Calculated properties

gaseous Mo(CO)2(NO), name: dicarbonyl(nitrosyl)molybdenum
functional: binary-encounter-Bethe (BEB) theory on G0W0 levels//ωB97X-D3(BJ)
remark: not checked against measurements
Maxwellian electron-impact ionization rate coefficient at Te = 2 eV: 1e-15 m³/s
Maxwellian electron-impact ionization rate coefficient at Te = 3 eV: 5.6e-15 m³/s
Maxwellian electron-impact ionization rate coefficient at Te = 5 eV: 2.7e-14 m³/s
Maxwellian electron-impact ionization rate coefficient at Te = 10 eV: 1.2e-13 m³/s